crystal & system & method & remark & wave number (harmonic) [1/cm] \\
\hline
α-cristobalite SiO2(101) with 4.9 single silanols per nm² & band of the Hf-O stretch of OH bonded to Hf (mixed with the bend of OH bonded to Hf; the higher in wavenumber of 2 such; one mode per cell) at the reacting site before the step Hf-O-H* + HfCl4 → Hf-O-HfCl3* + HCl (earlier: HfCl4 binds at O-H and loses Cl as HCl, then H2O replaces the grafted group's Cl with OH, releasing HCl (three times)), 1.6 nm² cell & r²SCAN+rVV10 & such values missed their lab check in r2SCAN+rVV10; less sure, as it couples to atoms that were held & 616 \\